| Compound | Symmetry | System | Theory | Remark | E_surf [J/m2] |
|---|---|---|---|---|---|
| Ce2Hf4W9Re3(0001) surface | P-3m1 | - | DFT (PBE) | - | 2.01 |
| TiNiBi | F-43m | (311) surface | r²SCAN+rVV10 | - | 1.26 |
| CrB-type TaB(1 1 1) surface | - | - | DFT (PBE) | - | 3.17 |
| B2 TiRu(2 1 1) surface | Pm-3m | - | r²SCAN+rVV10 | - | 3.31 |
| ThSn2O4(0 0 1) surface | I4/mmm | - | vdW-DF-cx | - | 0.26 |
| Ba3PtO(0 2 1) surface | Cmcm | - | r²SCAN+rVV10 | - | 0.41 |
| Hf2Se(0001) surface | P-3m1 | another cut | r²SCAN+rVV10 | - | 1.91 |
| MgMoO3(1 1 0) surface | P-1 | - | r2SCAN meta-GGA | - | 1.40 |
| Ti5Rh4Bi2(0 0 1) surface | I4/mmm | - | r²SCAN+rVV10 | - | 0.22 |
| ZnIn2Ga2O7 | P63mc | (10-10) surface | r2SCAN meta-GGA | - | 1.20 |
| HfSeS(1 1 0) surface | F-43m | - | r²SCAN+rVV10 | - | 0.87 |
| AcPt2Si2(1 1 3) surface | C2/m | - | r2SCAN meta-GGA | - | 1.19 |
| LiMgPtSn(1 1 1) surface | F-43m | - | r²SCAN+rVV10 | - | 1.01 |
| Rb3Au7(0 1 0) surface | Cmmm | - | DFT (PBE) | - | 0.37 |
| AgBa2O2I(10-14) surface | R-3m | - | r²SCAN+rVV10 | - | 0.44 |
| hexagonal BN(0001) surface | - | - | r²SCAN+D4 | - | 0.17 |
| YAl2Ge2(10-10) surface | P-3m1 | - | DFT (PBE) | - | 0.88 |
| michenerite (BiPdTe) | - | (1 0 0) surface plane | r2SCAN meta-GGA | - | 0.45 |
| ZrTiAs(0 0 1) surface | P4/nmm | - | DFT (PBE) | - | 1.94 |
| Y2HgS4(1 0 0) surface | Fd-3m | another cut | r²SCAN+rVV10 | may be polar | 0.75 |
| LuHSe(10-11) surface | P-6m2 | - | r²SCAN+rVV10 | - | 1.20 |
| SrGaSiH(0001) surface | P3m1 | - | r²SCAN+rVV10 | may be polar | 0.82 |
| La2MgPd2(2 1 1) surface | P4/mbm | - | r2SCAN meta-GGA | - | 0.95 |
| LiPaO3 | R-3m | (01-12) surface | r²SCAN+rVV10 | - | 0.88 |
| BaW2P2(0 0 1) surface | I4/mmm | - | DFT (PBE) | - | 0.57 |
| D022 TaAl3(1 1 2) surface | - | - | r²SCAN+rVV10 | - | 1.99 |
| BaAl2Si2 | I4/mmm | (103) surface | r2SCAN meta-GGA | - | 0.61 |
| IrPtSi3(3 0 1) surface | Pnma | - | r2SCAN meta-GGA | - | 1.70 |
| LaRu3C | Pm-3m | (111) surface | r2SCAN meta-GGA | - | 1.83 |
| Sc2Hf2HO | P-4m2 | (101) surface | DFT (PBE) | - | 1.17 |
| InNbS2(0001) surface | P-6m2 | another cut | DFT (PBE) | - | 0.26 |
| LiBaSrPt(3 3 1) surface | F-43m | - | r2SCAN meta-GGA | perhaps lowered by a distortion | 0.16 |